- ferroelectric LiNbO3 (space group R3c), As substituting for O, 1 in 24: r²SCAN (remark: doubtful: the cells may differ in a second way, such as a distortion that only some of them made, so their differences needn't come from the stated change) doped-site bond distance d_avg, averaged over the 4 nearest neighbours 2.341 angstrom